DFT results

When ordered MgSe0.5Te0.5 (space group P3m1) (-1.5% (0001) biaxial strain) is calculated with DFT (LDA), the volume is 28.2 Å³ per atom.
We ran DFT-PBEsol on PNO (space group I212121) (under uniaxial strain of -1.6% in the [100] direction) and found that its energy relative to the unstrained cell is 0.915 meV/atom and its uniaxial stress, positive in tension is -1.454 GPa.
When Ga7As5Sb2 (space group I-4m2) is calculated with DFT-PBEsol, the shear modulus (Hill average) is 37.99 GPa, the Young's modulus (Hill average) is 94.81 GPa, the elastic constant C11 is 119.5 GPa, the elastic constant C12 is 23.96 GPa, the elastic constant C13 is 44.70 GPa and the elastic constant C33 is 97.79 GPa.
We ran DFT-HSE06 on NbNi (space group P21/m) and found that its lowest optical phonon at the zone centre (negative if imaginary) is 85.61 cm⁻¹.